## 3C-SiC, arsenic incorporated on the silicon sublattice, with the pure elements as reservoirs
rev-vdW-DF2 with HSE06 band edges results
remark: not checked against measurements
ΔH_f (E_F = E_VBM + E_g/2): 1.85 eV
lowest-formation-energy charge state at midgap: 1 e